Simulation summary

AlSiP in No. 156 was studied in DFT-HSE06, where its calculated E_g^dir equals 2.703 eV.
ordered GaP0.5As0.5 in No. 156 was studied in DFT-HSE06, where its calculated E_g^dir equals 1.698 eV. Experiment gives GaP0.5As0.5 (alloy, F-43m) a smallest direct gap of 2.04 eV (polycrystal, 1e+17 carriers per cm³, 300 K, electroreflectance).